unpassivated silicon (100) in the p(2×2) tilted-dimer structure, surface Si atom (bonded to 3 Si, and to Ga of the adsorbate; 0.1 Å below the adsorbate-free surface's top heavy atom) beside intact adsorbed GaMe3, coverage 0.85 per nm² by r2SCAN+rVV10 (remark: at best metastable, as a reacted form is lower) => shortest bond length Si-Si 2.32 Å, longest bond length Si-Si 2.38 Å, bond length Si-Ga (to the adsorbate) 2.65 Å